First-principles data

With rev-vdW-DF2//r2SCAN+rVV10, we obtain for the reaction O-H* + MoOCl4 → O-MoOCl3* + HCl at a full inhibitor layer of acetic acid (bound by AcOH + OH* → C2H3O2* + H2O; 5.4 per nm²), less one molecule per cell, on non-crystalline Al₂O₃ with 7.2 surface OH groups per square nanometer (1.11 nm² cell) (remark: not checked against measurements; a surface atom is drawn up, over an unknown barrier; one patch of a glass that a learned potential made; the reference layer relaxed to a lower form; the slab has a lower form) an energy of the adsorbed products relative to the separated reactants of 0.68 eV and a net reaction energy with reactants and products at infinite separation of 0.81 eV. Calculations on interstitial-type H defect near the interface of a monoclinic HfO₂(001) layer on non-crystalline SiO₂ (1.6 Å into the amorphous SiO2 from interface 1, bonded to 1 O at charge +1, bonded to 1 Si at charge -1, Fermi level at the VBM of monoclinic HfO2, against H2 molecules) with HISS (remark: one site in one model; includes a wider rearrangement of the stack; not checked against measurements) yield an E_f (q = -1) of 5.14 eV. With binary-encounter-Bethe (BEB) theory on Hartree-Fock orbitals with an ωB97M-V threshold, we obtain for gaseous TiF4(NH3) (name: amminetetrafluorotitanium) (remark: not checked against measurements; Hartree-Fock's electronic state may differ from DFT's) a total EI cross section (15 eV) of 0.121 Å², a total EI cross section (20 eV) of 0.904 Å², a total EI cross section (30 eV) of 3.76 Å², a total EI cross section (50 eV) of 6.88 Å², a total EI cross section (70 eV) of 8.27 Å² and a total EI cross section (100 eV) of 8.96 Å². Calculations on pentakis(dimethylamido)tantalum adsorbed on a full inhibitor layer of acetic acid (bound by AcOH → C2H3O2* + ½ H2; 6.7 per nm²), less one molecule per cell, on clean Cu(111) surface (1.48 nm² cell) with rev-vdW-DF2//r2SCAN+rVV10 (remark: not checked against measurements) yield a molecular ΔE_ads (negative for binding) of -0.65 eV. Calculations on cubic Ge in Fd3̄m, no. 227 (in compression along [100], other stresses relaxed) with r2SCAN meta-GGA yield a length of the most stretched Ge–Ge bond at 0% compressive strain of 2.460 Å, a length of the most stretched Ge–Ge bond at 0.8% compressive strain of 2.457 Å, a length of the most stretched Ge–Ge bond at 2% compressive strain of 2.453 Å, a length of the most stretched Ge–Ge bond at 4% compressive strain of 2.446 Å, a length of the most stretched Ge–Ge bond at 6% compressive strain of 2.442 Å and a length of the most stretched Ge–Ge bond at 8% compressive strain of 2.438 Å. With r2SCAN-D4//PBE0-D3(BJ), we obtain for the gas-phase reaction Si(SiH3)(NMe2)3 → Si(NMe2)3 + SiH3 a bond dissociation enthalpy at 298 K of 295.9 kJ/mol. With r2SCAN+rVV10, we obtain for Br adsorbed on clean Au(100), coverage 3.0 nm⁻² (1.34 nm² cell) (remark: from a provisional projection) a mean ICOHP of the intact Au–Au back bonds before modification, for surface Au bonded to 1 Br of the added atoms of -0.71 eV and a final-state average ICOHP of the unbroken back bonds to Au of surface Au atoms having 1 added Br neighbours of -0.63 eV. With PBEsol ΔSCF on r2SCAN+rVV10 geometries, we obtain for an N atom (bonded to 2 C and Hf, and to Ti of the surface; N-C 1.47 Å, N-Hf 2.16 Å, N-surface Ti 2.29 Å) of intact adsorbed HfCp(NMe2)3 on bare TiN(100) (coverage 0.86 per nm²) (remark: its lab check passed, but had no case like this; the hole is probably overscreened in this small cell) a N 1s binding energy (referenced to the Fermi level, calibrated to one measured line) of 399.57 eV and a N 1s relative binding energy (substrate line set to zero) of 2.13 eV. With LAK on r2SCAN geometries, we obtain for a Zn atom (bonded to 4 O at 1.88 to 2.27 Å) in a-InGaZnO₄ (low density, 4.75 g/cc) (defect-free, quenched sample 5) (remark: such values missed their lab check; a learned potential made the glass) a ⁶⁷Zn C_Q of -31.2 MHz. With LAK, we obtain for hexagonal YPd₂Al in P6₃/mmc, no. 194 (r2SCAN structure) a ballistic conductance per unit area across the (0001) plane of 0.517 ×10¹⁵ S/m², a ballistic conductance per unit area across the (101̄0) plane of 0.714 ×10¹⁵ S/m², a ballistic conductance per unit area across the (112̄0) plane of 0.691 ×10¹⁵ S/m² and a ballistic conductance per unit area across the (101̄1) plane of 0.700 ×10¹⁵ S/m². Calculations on gaseous Zr(NMe2) (name: (dimethylamido)zirconium) with B2GP-PLYP-D3(BJ)//ωB97X-D3(BJ) (remark: not checked against measurements; a ground state's spin is unsure; spin-contaminated) yield an adiabatic EA of 0.33 eV. With r2SCAN+rVV10, we obtain for one N2 molecule in amorphous SiO2 of low density (at one cell's lowest site, centred 3.26 Å from the nearest atom of the undisturbed glass, closest contact N to O 3.26 Å) (remark: not checked against measurements; the glass is a bond-switching model) a solution energy E_sol (gas-phase reference, negative = bound) of -0.27 eV and a solution-energy zero-point correction ΔE_ZPE of 0.02 eV. Calculations on the gas-phase dissociative electron attachment e⁻ + ScCl2(NCO) → ScCl2 + NCO⁻ with CCSD(T)//ωB97X-D3(BJ) (remark: not checked against measurements) yield a thermodynamic threshold energy at 0 K of 2.03 eV. With r2SCAN+rVV10, we obtain for the etch reaction 1/2 In2O3(s) + 3 CF3COOH(g) → In(CF3COO)3(g) + 1.5 H2O(g) of bulk In2O3 in Ia-3 a ΔE_rxn per atom removed (overall reaction) of 0.41 eV. With r2SCAN meta-GGA, we obtain for a Nᵢ center in α-quartz GeO₂ (in the lowest form on its migration path) (remark: a rival form or path lies close; not checked against measurements) a relaxation volume (charge state -1, electron reservoir at the VBM) of 7.4 Å^3 and an Ω_rel for q = -1 with E_F at the conduction-band minimum of 0.7 Å^3. With HSE06 on r2SCAN+rVV10 geometries, we obtain for polar Pca2₁ Hf₀.₅Zr₀.₅O₂ containing Y on 6.25% of cation sites together with compensating O-site vacancies on 1.56% of O sites ((111) film at +3% biaxial strain, one quasi-random Hf15Zr15Y2O63 cell) (remark: not checked against measurements) a calculated VBM–CBM gap (counting any defect levels) of 4.99 eV. Calculations on interstitial Si in 4H-SiC in P63mc (4H polytype, charge 0, on the Si site with 4 C at 1.89 to 1.90 Å, atom: Si with 3 C at 1.78 to 1.97 Å and 4 Si at 2.15 to 2.40 Å, part of the defect) with PBEsol ΔSCF on r2SCAN geometries (remark: such values missed their lab check; the frozen core may make Si's shifts 10 to 20% too large) yield a Si 2p core-level shift with respect to the site-averaged pristine bulk value of -0.84 eV. With r2SCAN-D4//ωB97X-D3(BJ), we obtain for the gas-phase ion-pair formation e⁻ + BH2(vinyl) → BH(vinyl)⁺ + H⁻ + e⁻ (remark: not checked against measurements) a thermodynamic threshold energy at 0 K of 10.62 eV. With r2SCAN-D4//ωB97X-D3(BJ), we obtain for the splitting of a free SbH₂Cl molecule into neutral SbH₂ and Cl fragments (remark: not checked against measurements) a D_0 of 3.20 eV. Calculations on the reaction Si-Si + HF → Si-F + H-Si of one molecule with one Si-Si bond in amorphous hydrogenated silicon with 10 at.% hydrogen content (simulated as H₁₂Si₁₀₈) (at one 2.49 Å bond picked for a low transition state, with the attacked Si bonded to 4 Si, and the leaving Si to 4 Si at angles of 82°, 111° and 132° to the bond) with r2SCAN on r2SCAN+rVV10 geometries (remark: the same calculation in r2SCAN+rVV10 missed its lab check on reaction energies; a learned potential made the glass; some cells of the glass have a lower form) yield an energy of the product minus that of the free molecule plus the empty glass of -1.54 eV. With r2SCAN+rVV10, we obtain for the reaction SiMe3Cl → SiMe3* + Cl* (SiMe3Cl = chlorotrimethylsilane) on amorphous HfO2 with 6.7 OH per nm² (1.19 nm² cell) (remark: this method missed its lab check on barriers; a lower path may exist; one patch of a glass that a learned potential made) an energy barrier with respect to the adsorbed state of 0.94 eV and an apparent activation energy relative to the separated reactants of 0.09 eV. With ωB97M-V/C-PCM//B3LYP-D4, we obtain for aq. HO₂⁻ oxidation of SiH₂F-GeH₃ (Si-Ge bond, cluster model for SiGe) (3 further explicit waters, etchant at 1 mol/L, multistep oxidation) (remark: this method missed its lab check) a Gibbs free energy of the reactant complex relative to the separated reactants at 25 °C of 32.5 kJ/mol, a Gibbs energy of the addition intermediate at 25 °C measured from the isolated reactants of -48.0 kJ/mol, a Gibbs energy at 25 °C of the 2nd TS (forming bond Ge–O, breaking bonds Si–Ge and O–O) minus that of the separated reactants of -10.7 kJ/mol and a ΔG_PC relative to isolated reactants (T = 25 °C) of -479.0 kJ/mol. Calculations on the first intermediate in the aqueous oxidation of the Si-H bond of Si(GeH3)(SiH3)(OH)-H (a cluster model of SiGe) by peracetic acid (3 further explicit waters, etchant at 1 mol/L, multistep oxidation; at this point: adduct) with B3LYP-D4/C-PCM yield a r(Si–H_leaving) of 1.488 Å. With rev-vdW-DF2, we obtain for P replacing one S atom in isolated 1L puckered GeS (remark: not checked against measurements) a formation energy when neutral (from black P and α-S) of 1.68 eV.